{"compound": "ZrGeTe₄", "space_group": "Cmc2₁", "system": "F atom occupying a Te lattice site, site 4a at 0 0.22 0.42", "method": "r2SCAN+rVV10 with HSE06 band edges", "remark": "further charges may be stable", "(0/1+) CTL above the VBM [eV]": 0.72, "(0/1+) CTL below the CBM [eV]": 0.02}
{"compound": "CdAsP", "space_group": "I212121", "system": "As vacancy", "method": "DD-RSH-CAM", "(0/1+) CTL above the VBM [eV]": 1.14, "(0/1+) CTL below the CBM [eV]": 0.01}
{"compound": "MgZrIrIn", "space_group": "F4̄3m", "system": "H in an interstitial position", "method": "HSE", "(0/1+) CTL above the VBM [eV]": 1.09, "(0/1+) CTL below the CBM [eV]": 0.01}
{"compound": "disilicon dinitride oxide", "space_group": "Cmc2₁", "system": "complex of a F atom occupying an O lattice site and a vacant Si site", "method": "r²SCAN", "remark": "F_O–v_Si(-3) may not be converged", "(3-/2-) CTL above the VBM [eV]": 3.10}